crystal, space group, system, method, remark, result
SnC, R3m, -1.5% biaxial strain in the (0001) plane, PET-MAD-S 1.6+D3(BJ) (machine-learned potential), -, energy difference ΔE with respect to the unstrained lattice 7.852 meV atom⁻¹; half-trace of the in-plane stress tensor (compression negative) -5.376 GPa
Na4AgCl5 (sodium silver chloride), "Immm, no. 71", uniaxial [010] strain of -0.5%, PET-OMat-S (machine-learned potential), -, energy difference ΔE with respect to the unstrained lattice 0.069 meV atom⁻¹; σ_uniaxial (tensile > 0) -0.199 GPa
CoNi4Si10, I4/mmm, -0.5% biaxial strain in the (001) plane, MACE-MPA-0 (machine-learned potential), -, energy difference ΔE with respect to the unstrained lattice 0.395 meV atom⁻¹; half-trace of the in-plane stress tensor (compression negative) -0.962 GPa
Ga2Al3P3As2, "Cm, no. 8", -3% (100) biaxial strain, GFN1-xTB (tight binding), -, energy difference ΔE with respect to the unstrained lattice 16.86 meV atom⁻¹; half-trace of the in-plane stress tensor (compression negative) -4.213 GPa
GeSi2O6, "C222, no. 21", uniaxial [001] strain of +1%, DFT-PBE, -, energy difference ΔE with respect to the unstrained lattice 0.353 meV atom⁻¹; σ_uniaxial (tensile > 0) 0.790 GPa
Li2TaNbO6 (lithium tantalum niobium oxide), "R3, no. 146", +3.6% (0001) biaxial strain, PET-OMAD-S (machine-learned potential), -, energy difference ΔE with respect to the unstrained lattice 16.48 meV atom⁻¹; half-trace of the in-plane stress tensor (compression negative) 6.503 GPa
GeBiSbTe4, "R3m, no. 160", shear strain of +4.5% between the [1-100] and [11-20] directions, rev-vdW-DF2, -, energy difference ΔE with respect to the unstrained lattice 5.575 meV atom⁻¹; shear stress σ_s 1.236 GPa
2H-CuAlO2, P63/mmc, "+2% biaxial strain in the (0001) plane, other dimensions held", DFT-PBEsol, -, energy difference ΔE with respect to the unstrained lattice 7.651 meV atom⁻¹
FePtNi, P3m1, -2% biaxial strain in the (0001) plane, EAM (force field), -, energy difference ΔE with respect to the unstrained lattice 10.70 meV atom⁻¹; half-trace of the in-plane stress tensor (compression negative) -7.387 GPa
GeSi5N8, "Pm, no. 6", -3.6% (100) biaxial strain, DFT-r2SCAN, -, energy difference ΔE with respect to the unstrained lattice 44.60 meV atom⁻¹; half-trace of the in-plane stress tensor (compression negative) -19.21 GPa
Mo2STe3, P3m1, +2% biaxial strain in the (0001) plane, rev-vdW-DF2, doubtful, energy difference ΔE with respect to the unstrained lattice 9.057 meV atom⁻¹
wurtzite AlSb, -, "under biaxial strain of +1.5% in the (0001) plane, other dimensions fixed", DFT-PBEsol, -, energy difference ΔE with respect to the unstrained lattice 5.165 meV atom⁻¹; half-trace of the in-plane stress tensor (compression negative) 1.863 GPa
HgCd2Zn2S5 (mercury cadmium zinc sulfide), "R3m, no. 160", +3% (0001) biaxial strain, CHGNet 0.3.0 (machine-learned potential), -, energy difference ΔE with respect to the unstrained lattice 6.517 meV atom⁻¹; half-trace of the in-plane stress tensor (compression negative) 1.439 GPa
MgGeN2, "P3m1, no. 156", shear strain of +2.25% between the [1-100] and [0001] directions, DFT-r2SCAN, -, energy difference ΔE with respect to the unstrained lattice 1.143 meV atom⁻¹; shear stress σ_s 1.367 GPa
W3MoS6Se2, "P3m1, no. 156", uniaxial [11-20] strain of +1.5%, MACE-MPA-0+D3(BJ) (machine-learned potential), -, energy difference ΔE with respect to the unstrained lattice 2.896 meV atom⁻¹; σ_uniaxial (tensile > 0) 3.301 GPa
InGa7Se8 (indium gallium selenide), "P3m1, no. 156", shear strain of +3.6% between the [1-100] and [0001] directions, PET-OMAD-S+D3(BJ) (machine-learned potential), -, energy difference ΔE with respect to the unstrained lattice 1.312 meV atom⁻¹; shear stress σ_s 0.465 GPa